DFT results

Task: estimate the DD-r2SCAN result for a silicon substitutional on hafnium in monoclinic HfO₂ (space group P2₁/c) (M_tot = 1 μ_B at q = -1, M_tot = 0 μ_B at q = -2) (remark: such values missed their lab check).
Answer: vertical absorption energy for exciting an electron from the defect at charge -2 to the conduction band 2.21 eV